DFT results

Within r2SCAN meta-GGA, Li4Sr3Ge2N6 (C2/m) (at 300 K) is found to have a lattice thermal conductivity along the a axis of 2.8 W/mK, a b-axis lattice thermal conductivity of 2.1 W/mK and a phonon thermal conductivity parallel to c of 2.6 W/mK.